First-principles data

Formula	Symmetry	Method	Result
monoclinic BaCuCrTe$_3$	P2$_1$/m, No. 11	r2SCAN+rVV10	mean atomic volume 28.1 Å^3/atom
YTaCo4B4	P4/mmm	r²SCAN	G 147 GPa; tensile modulus 356 GPa; lateral contraction ratio ν 0.21; density ρ 8.62 g/cc; B 200 GPa; universal anisotropic index 0.26
orthorhombic CuS$_2$F	C222$_1$, No. 20	r2SCAN+rVV10	3d orbital population per Cu atom (occupied states) 9.5; normalized first moment of the occupied Cu 3d projected density of states about E$_F$ -2.54 eV; 3p orbital population per S atom (occupied states) 4.0; normalized first moment of the occupied S 3p projected density of states about E$_F$ -4.22 eV; 2p orbital population per F atom (occupied states) 5.7; normalized first moment of the occupied F 2p projected density of states about E$_F$ -4.44 eV
monoclinic Sc$_8$Ni$_2$Ir	C2/m, No. 12	r²SCAN	second-order elastic constant C$_{44}$ 36.5 GPa; second-order elastic constant C$_{55}$ 25.7 GPa; second-order elastic constant C$_{66}$ 36.1 GPa; second-order elastic constant C$_{15}$ -2.6 GPa; second-order elastic constant C$_{25}$ 0.8 GPa; second-order elastic constant C$_{35}$ -4.1 GPa
trigonal LaAgAu$_2$Ga$_2$	P-3m1, No. 164	r²SCAN	K$_0$ 96 GPa
monoclinic niobium tungsten telluride (NbWTe4)	Cm, #8	r2SCAN+rVV10	N(E$_F$) 0.38 per eV per atom
Am2ZrTiO6	I4/m	r2SCAN+U	calculated E$_g$ 0.00 eV
monoclinic Cu$_2$AmO$_2$(PO$_4$)$_2$	C2/m, No. 12	r²SCAN	mean atomic volume 13.1 Å^3/atom
cubic RbMg$_4$Mn$_6$O$_{15}$	Im-3m, No. 229	r2SCAN+U	optical absorption per unit volume of a small spherical particle in water between 400 and 700 nm 5.4 μm²/μm³; optical absorption per unit volume of a small spherical particle in water between 700 and 1350 nm 19 μm²/μm³
Ni2P	Fm-3m	r²SCAN	Ni 3d PDOS at E$_F$ (states/eV/Ni atom) 0.81; P 3p PDOS at E$_F$ (states/eV/P atom) 0.47
monoclinic Cu$_3$B$_2$P$_2$O$_9$(HPO$_4$)(OH)$_2$	Cc, No. 9	r²SCAN	effective density of states for holes at T = 300 K 9.8e+20 cm^-3; separation of the two highest valence bands in the VBM spin channel 0.00 eV; ΔE to VB top of opposite spin 0.41 eV
triclinic NiIn$_2$Se$_4$	P1, No. 1	r2SCAN+rVV10	Bader volume averaged over Ni sites 14.4 Å^3; Bader volume averaged over In sites 20.7 Å^3; Bader volume averaged over Se sites 31.6 Å^3
K3NbO3S	P21/m	r²SCAN	electron density-of-states effective mass 0.61 m_e; conduction band effective density of states N$_c$ at 300 K 1.2e+19 cm^-3; energy separation between the two lowest conduction bands 0.41 eV; m$_h$ 13 m_e; m$_{dh}$* 11 m_e; effective density of states for holes at T = 300 K 8.7e+20 cm^-3
cubic TiCoPtGa	F-43m, No. 216	r²SCAN	local magnetic moment on Ti 0.12 μB; local magnetic moment on Co 1.71 μB; local magnetic moment on Pt 0.19 μB
monoclinic PbFe(TeO$_3$)$_2$	C2/c, No. 15	r2SCAN+U+rVV10	saturation magnetisation μ_0M_s 0.27 T
cubic ordered Sr$_{0.25}$Ca$_{0.75}$F$_2$	Pm-3m, No. 221	r²SCAN	E above hull 13 meV/atom; cohesive energy 5.49 eV/atom; density ρ 3.53 g/cc
trigonal AgCuZnF$_6$	P-31c, No. 163	r²SCAN	effective mass of electrons in the (001) plane 9.1 m_e
Y3PtAg2	P-3m1	r²SCAN	N(E$_F$) 0.49 per eV per atom
monoclinic Ti$_2$V$_4$Ge$_3$C$_3$	C2/c, No. 15	r²SCAN	ρ × λ (worst axis) 29.5 ×10⁻¹⁶ Ω m²
monoclinic SbP$_4$O$_{12}$	P2$_1$, No. 4	r2SCAN shifted to the HSE06 gap	refractive index along the b axis at 589 nm 1.33; RI at 589 nm (44° from the c axis) 1.45; refractive index for 589 nm light polarised at an angle of 43° to the a-axis 1.47
Cs3AgHg2Cl8	P-3m1	HSE06	calculated E$_g$^dir 2.74 eV; calculated E$_g$ (with SOC) 2.68 eV; calculated E$_g$^dir (with SOC) 2.68 eV
C12H16Cl2CuN8	C2/c	r2SCAN+rVV10	saturation magnetisation μ_0M_s 0.030 T
triclinic C$_4$H$_7$CdN$_3$O$_6$S	P-1, No. 2	r2SCAN+rVV10	E above hull 136 meV/atom; cohesive energy 4.50 eV/atom; density ρ 2.47 g/cc
orthorhombic Th$_2$CoC	Cmcm, No. 63	r²SCAN	mean atomic volume 19.8 Å^3/atom